{"compound": "tetragonal Mg4Cl3FAt4", "space_group": "I-42m, #121", "method": "DFT-LDA", "volume [Å³ per atom]": 26.2}